Re₆Ti₅W (Immm)
functional: r2SCAN meta-GGA
net magnetization: 0.00 μB per atom